First-principles data

Within r2SCAN molecular dynamics, one impact of a neutral 5 eV F atom on bare monoclinic HfO2(-111) (incident along the normal, on a line that passes 0.80 Å from O 1.2 Å below the top and 1.59 Å from Hf 1.2 Å below the top, slab at 0 K) (remark: one trajectory, not a mean) is found to have a maximum F penetration depth (measured from the highest target atom, negative above it) of 0.39 angstrom, a closest-approach distance r$_{min}$ of the projectile to any hafnium atom of 1.69 angstrom and a closest-approach distance r$_{min}$ of the projectile to any oxygen atom of 1.58 angstrom. Within r2SCAN molecular dynamics, one impact of a neutral 25 eV F atom on pristine W(110) (incidence: normal, aim offset: 0.1 Å from the highest W, impact parameters: 0.10 Å (W, top) and 1.48 Å (W, 2.1 Å below top), slab: 0 K) (remark: the pseudopotentials make the closest collision's repulsion too high; one trajectory, not a mean) is found to have a maximum F penetration depth (measured from the highest target atom, negative above it) of -1.17 angstrom, a closest-approach distance r$_{min}$ of the projectile to any tungsten atom of 1.18 angstrom and a max. recoil KE of any W slab atom of 7.81 eV.